First-principles data

compound, symmetry, system, theory, remark, conduction band minimum below the vacuum level [eV]
WMoS3Se, P2/m, "sheet, 2 layers", LDA, -, 4.36
rutile lead dioxide(110) slab, -, t_film = 14.1 Å, mTASK, -, 7.17
iron(II) fluoride(001) slab, #60, t_film = 9.8 Å, HSE06, not the ground state, 2.78
KVCl6, F-43m, "(110) surface, 13.6 Å film", HSE06, -, 6.15
HoH2O2Cl, P21/m, "(010) surface, 3.6 Å film", HLE17, -, 7.33
Cd₄HgS₃Te₂(010) slab, #8, t_film = 6.5 Å, SCAN+rVV10, -, 4.02
NaCoNi₂O₆(100) slab, #12, t_film = 9.3 Å, r2SCAN+rVV10, -, 6.42
MgZn4S3Te2, R3m, "(11-20) surface, 8.0 Å film", PBEsol, -, 3.55
Pd₂Se₃, #63, "ultrathin sheet, 2-layer", TASK, -, 4.19
nickel dioxide, #166, "ultrathin sheet, 3-layer", LDA, -, 7.20
CoAs2O6, P-31m, "(10-11) surface, 9.1 Å film", HSE06, not the ground state, 4.64
Pb₃SnS₃Se(11-20) slab, #160, t_film = 6.3 Å, LDA, doubtful: the cell's symmetry or starting geometry may have kept it from a lower structure, 4.13
Sb₄STe₅, -, ultrathin sheet, TASK, doubtful, 3.69
Tl₂PtCl₄Br₂(101) slab, #139, t_film = 22.8 Å, PBEsol, -, 5.29
Cs₂PtF₄Cl₂(100) slab, #139, t_film = 7.0 Å, HSE06, -, 3.92
MnSn2O2Cl2, C2/m, "sheet, 2 layers", r2SCAN+rVV10, not the ground state, 3.48
La3AuS6, P-1, "(110) surface, 14.2 Å film", EV93, "doubtful: the cells may differ in a second way, such as a distortion that only some of them made, so their differences needn't come from the stated change", 4.26
RbBiF6, R-3, "(11-20) surface, 15.7 Å film", LDA, -, 6.81
Cs₂HgSnTe₄(100) slab, #121, t_film = 4.5 Å, r2SCAN, -, 3.46
C3N2H4I, C2/m, "sheet, 2 layers", HSEsol, -, 2.52
VNbO₄(010) slab, #60, t_film = 11.5 Å, r2SCAN, -, 4.72
SrCaMgP2, Cmc21, "(110) surface, 8.2 Å film", LDA, -, 2.45
wurtsalt ZnZrN2, P3m1, "(11-20) surface, 6.5 Å film", r2SCAN, -, 2.03
GaAl₂B₂N₅(010) slab, #44, t_film = 7.1 Å, PBEsol, -, 2.48
InGaTe₂, -, ultrathin sheet, PBEsol, doubtful, 4.01
Na₂MgSnSe₄(100) slab, #82, t_film = 10.3 Å, LDA, -, 4.32
MgAg2SiTe4, I-42m, "(100) surface, 15.7 Å film", HSE06, -, 4.85
Rb2CdF2Cl2, I4/mmm, "(100) surface, 6.9 Å film", HISS, -, 1.75
Ca₂LaBiO₆(11-20) slab, #148, t_film = 6.0 Å, r2SCAN+D3(BJ)-ATM, -, 4.04
NaLiTe(010) slab, #62, t_film = 6.8 Å, HSE06, -, 2.47
potassium dichloroiodate(11-20) slab, #194, t_film = 10.0 Å, r2SCAN, -, 3.75
IrSbTe, P213, "(001) surface, 12.8 Å film", LDA, -, 4.68